First-principles data

PBEsol ΔSCF on r2SCAN geometries run on alpha-Al2O3, interstitial W atom, charge 0, atom: Al with 6 O at 1.82 to 2.04 Å, 4.7 Å from the defect (remark: such values missed their lab check, which had only other elements) finished: core-level Al 2p binding-energy shift (relative to the perfect crystal) = 0.34 eV
r2SCAN ΔSCF run on AlN, native N interstitial, charge -3, atom: Al with 5 N at 1.85 to 2.05 Å, 2.0 Å from the defect (remark: such values missed their lab check, which had only other elements) finished: core-level Al 2p binding-energy shift (relative to the perfect crystal) = -1.92 eV, initial-state part of the Al 2p shift (relative to the perfect crystal) = -1.81 eV, final-state (screening) part of the Al 2p shift (relative to the perfect crystal) = -0.11 eV